First-principles data

regular near-interface Si–Si bond in SiO2/Si(001) model 3, 1.6 Å into the Si from interface 1, total charge 0, reaction: Si-Si + H2 → Si-H + H-Si by r²SCAN (remark: one path at one site in one model; the reactants have a lower arrangement; only H's modes are counted; not checked against measurements) → vibrational zero-point term in the forward activation barrier for ¹H -0.072 eV, zero-point energy of the transition state minus that of the reactant state, with deuterium -0.051 eV, change in reverse barrier height due to zero-point energy, H case -0.123 eV, ΔE_ZPE,rev (D) -0.087 eV, reaction ZPE change, products minus reactants, with ¹H 0.051 eV, zero-point energy contribution to ΔE of reaction, with deuterium 0.036 eV